Relaxed structures from a DFT study of monolayer boron phosphide on a polar monolayer of α-In2Se3-type Ga2Se3; 2×2 on √3×√3 cells, rotated by 30°, the polar layer strained to fit

They can include metastable forms, forms that only their symmetry keeps from distorting, and reference structures, such as a clean host or a free molecule. Many lattices were held, and may come from another functional.

A free-standing sheet (2 Ga and 3 Se atoms), relaxed in rev-vdW-DF2:
5
Lattice="3.21 -1.8533 0 3.21 1.8533 0 0 0 21" pbc="T T F"
Se 0 0 7.271
Ga 2.14 0 8.47
Se 2.14 0 10.819
Ga 4.28 0 12.44
Se 0 0 13.727

A free-standing sheet (4 B, 6 Ga, 4 P and 9 Se atoms), loosely relaxed in rev-vdW-DF2:
23
Lattice="5.5599 -3.21 0 5.5599 3.21 0 0 0 24" pbc="T T F"
Se 1.854 -1.069 6.965
Se 5.559 -1.07 6.965
Se 3.707 2.139 6.965
Ga 7.412 -2.139 8.165
Ga 5.561 1.07 8.165
Ga 9.266 1.069 8.165
Se 7.413 -2.139 10.513
Se 5.561 1.07 10.513
Se 9.266 1.069 10.513
Ga 0 0 12.133
Ga 3.707 0 12.132
Ga 7.413 0 12.135
Se 1.854 -1.068 13.425
Se 5.558 -1.071 13.425
Se 3.708 2.138 13.425
B 2.779 -1.605 17.034
P 6.488 -1.606 17.032
B 0 0 17.035
P 3.707 0 17.025
B 5.56 -0.001 17.034
P 9.267 0.002 17.032
B 2.781 1.605 17.034
P 6.485 1.604 17.032

A free-standing sheet (4 B, 6 Ga, 4 P and 9 Se atoms), loosely relaxed in rev-vdW-DF2:
23
Lattice="5.5599 -3.21 0 5.5599 3.21 0 0 0 24" pbc="T T F"
Se 0 0 6.947
Se 3.707 0 6.949
Se 7.413 0 6.944
Ga 5.562 -1.07 8.146
Ga 9.265 -1.069 8.146
Ga 7.412 2.138 8.146
Se 1.855 -1.068 10.495
Se 5.558 -1.07 10.495
Se 3.707 2.138 10.495
Ga 7.411 -2.136 12.114
Ga 5.565 1.07 12.114
Ga 9.264 1.066 12.114
Se 0 0 13.405
Se 3.707 0 13.399
Se 7.413 0 13.416
B 2.78 -1.605 17.003
P 6.487 -1.605 16.985
B 0 0 17.003
P 3.707 0 17.032
B 5.559 0 17.003
P 9.266 0 16.985
B 2.78 1.604 17.003
P 6.486 1.605 16.985

A free-standing sheet (4 B, 6 Ga, 4 P and 9 Se atoms), relaxed in r2SCAN+rVV10:
23
Lattice="5.5403 -3.1987 0 5.5403 3.1987 0 0 0 24" pbc="T T F"
Se 7.386 -2.131 6.987
Se 5.542 1.066 6.987
Se 9.233 1.065 6.987
Ga 0 0 8.157
Ga 3.694 0 8.155
Ga 7.387 0 8.16
Se 0 0 10.477
Se 3.694 0 10.473
Se 7.387 0 10.482
Ga 1.847 -1.067 12.091
Ga 5.541 -1.066 12.091
Ga 3.693 2.133 12.091
Se 3.696 -2.129 13.356
Se 1.848 1.062 13.356
Se 5.536 1.067 13.356
B 2.77 -1.6 17.033
P 6.462 -1.598 17.038
B 0 0 17.032
P 3.694 0 17.004
B 5.541 0 17.033
P 9.234 -0.002 17.038
B 2.77 1.6 17.033
P 6.466 1.6 17.038

A free-standing sheet (4 B, 6 Ga, 4 P and 9 Se atoms), loosely relaxed in rev-vdW-DF2:
23
Lattice="5.5599 -3.21 0 5.5599 3.21 0 0 0 24" pbc="T T F"
Se 1.853 -1.07 6.96
Se 5.559 -1.07 6.96
Se 3.707 2.14 6.96
Ga 0 0 8.248
Ga 3.707 0 8.248
Ga 7.413 0 8.247
Se 7.413 -2.139 9.868
Se 5.561 1.07 9.868
Se 9.266 1.069 9.868
Ga 7.413 -2.139 12.216
Ga 5.561 1.07 12.216
Ga 9.265 1.069 12.216
Se 1.854 -1.067 13.419
Se 5.557 -1.07 13.419
Se 3.708 2.138 13.419
B 2.779 -1.605 17.044
P 6.488 -1.606 17.045
B 0 0 17.044
P 3.707 0 17.032
B 5.56 -0.001 17.044
P 9.267 0.002 17.045
B 2.781 1.606 17.044
P 6.485 1.604 17.045

A free-standing sheet (4 B, 6 Ga, 4 P and 9 Se atoms), loosely relaxed in rev-vdW-DF2:
23
Lattice="5.5599 -3.21 0 5.5599 3.21 0 0 0 24" pbc="T T F"
Se 3.707 -2.14 6.96
Se 1.853 1.07 6.96
Se 5.56 1.07 6.96
Ga 1.853 -1.071 8.247
Ga 5.56 -1.07 8.247
Ga 3.706 2.14 8.247
Se 0 0 9.868
Se 3.707 0 9.865
Se 7.413 0 9.871
Ga 0 0 12.216
Ga 3.707 0 12.212
Ga 7.413 0 12.22
Se 3.709 -2.137 13.418
Se 1.855 1.067 13.418
Se 5.556 1.07 13.418
B 2.781 -1.606 17.045
P 6.485 -1.604 17.045
B 0 0 17.045
P 3.707 0 17.034
B 5.56 0.001 17.045
P 9.267 -0.002 17.045
B 2.779 1.605 17.045
P 6.488 1.606 17.045

A free-standing sheet (4 B, 6 Ga, 4 P and 9 Se atoms), relaxed in r2SCAN+rVV10:
23
Lattice="5.5403 -3.1987 0 5.5403 3.1987 0 0 0 24" pbc="T T F"
Se 0 0 6.943
Se 3.694 0 6.944
Se 7.387 0 6.941
Ga 7.387 -2.132 8.204
Ga 5.541 1.066 8.204
Ga 9.233 1.066 8.204
Se 5.541 -1.066 9.819
Se 9.233 -1.065 9.819
Se 7.387 2.132 9.819
Ga 5.544 -1.066 12.139
Ga 9.232 -1.064 12.139
Ga 7.386 2.129 12.139
Se 0 0 13.309
Se 3.694 0 13.303
Se 7.387 0 13.319
B 2.77 -1.599 17.048
P 6.464 -1.599 17.033
B 0 0 17.048
B 5.54 0 17.048
P 9.234 0 17.033
B 2.77 1.599 17.048
P 6.464 1.599 17.033
P 3.694 0 17.084

A free-standing sheet (4 B, 6 Ga, 4 P and 9 Se atoms), relaxed in rev-vdW-DF2:
23
Lattice="5.5599 -3.21 0 5.5599 3.21 0 0 0 24" pbc="T T F"
Se 7.412 -2.138 6.973
Se 5.562 1.07 6.973
Se 9.265 1.068 6.973
Ga 0 0 8.172
Ga 3.707 0 8.17
Ga 7.413 0 8.175
Se 0 0 10.52
Se 3.707 0 10.518
Se 7.413 0 10.527
Ga 5.561 -1.07 12.14
Ga 9.266 -1.069 12.14
Ga 7.413 2.139 12.14
Se 3.71 -2.136 13.434
Se 1.855 1.065 13.434
Se 5.555 1.071 13.434
B 2.78 -1.605 17.022
P 6.484 -1.604 17.023
B 0 0 17.021
P 3.707 0 16.988
B 5.56 0 17.022
P 9.266 -0.002 17.023
B 2.78 1.605 17.022
P 6.489 1.606 17.023

A free-standing sheet (4 B, 6 Ga, 4 P and 9 Se atoms), relaxed in rev-vdW-DF2:
23
Lattice="5.5599 -3.21 0 5.5599 3.21 0 0 0 24" pbc="T T F"
Se 0 0 6.931
Se 3.707 0 6.932
Se 7.413 0 6.928
Ga 7.413 -2.139 8.217
Ga 5.561 1.07 8.217
Ga 9.266 1.069 8.217
Se 5.561 -1.07 9.838
Se 9.266 -1.069 9.838
Se 7.413 2.139 9.838
Ga 5.565 -1.069 12.187
Ga 9.263 -1.066 12.187
Ga 7.411 2.135 12.187
Se 0 0 13.387
Se 3.707 0 13.381
Se 7.413 0 13.4
B 2.78 -1.604 17.033
P 6.487 -1.605 17.017
B 0 0 17.032
B 5.559 0 17.033
P 9.266 0 17.017
B 2.78 1.605 17.033
P 6.487 1.605 17.017
P 3.707 0 17.065

A free-standing sheet (4 B, 6 Ga, 4 P and 9 Se atoms), relaxed in optB86b-vdW:
23
Lattice="5.5626 -3.2116 0 5.5626 3.2116 0 0 0 24" pbc="T T F"
Se 7.416 -2.139 6.979
Se 5.565 1.07 6.979
Se 9.27 1.069 6.979
Ga 0 0 8.176
Ga 3.708 0 8.174
Ga 7.417 0 8.179
Se 0 0 10.522
Se 3.708 0 10.519
Se 7.417 0 10.528
Ga 5.564 -1.071 12.139
Ga 9.271 -1.07 12.139
Ga 7.416 2.14 12.139
Se 3.712 -2.137 13.43
Se 1.856 1.066 13.43
Se 5.557 1.071 13.43
B 2.781 -1.606 17.015
P 6.488 -1.605 17.017
B 0 0 17.014
P 3.708 0 16.981
B 5.563 0 17.015
P 9.271 -0.003 17.017
B 2.781 1.606 17.015
P 6.492 1.607 17.017

A free-standing sheet (4 B, 6 Ga, 4 P and 9 Se atoms), relaxed in optB86b-vdW:
23
Lattice="5.5626 -3.2116 0 5.5626 3.2116 0 0 0 24" pbc="T T F"
Se 0 0 6.938
Se 3.708 0 6.939
Se 7.417 0 6.935
Ga 7.416 -2.14 8.222
Ga 5.564 1.07 8.222
Ga 9.27 1.07 8.222
Se 5.564 -1.07 9.84
Se 9.27 -1.069 9.84
Se 7.416 2.14 9.84
Ga 5.567 -1.07 12.187
Ga 9.268 -1.067 12.187
Ga 7.415 2.137 12.187
Se 0 0 13.385
Se 3.708 0 13.378
Se 7.417 0 13.398
B 2.782 -1.605 17.024
P 6.49 -1.606 17.007
B 0 0 17.023
B 5.562 0 17.024
P 9.271 0 17.007
B 2.782 1.605 17.024
P 6.49 1.606 17.007
P 3.708 0 17.058
